Computed values

According to MACE-MPA-0 (machine-learned potential), Sn$_2$HfSiO$_8$ in P$\bar{1}$ (remark: doubtful: the cell and its end members may not have kept one structure) has a ΔH$_{mix}$ relative to Sn$_3$SiO$_8$ (R$\bar{3}$) and Hf$_3$SiO$_8$ (R$\bar{3}$) of 3.134 meV/atom.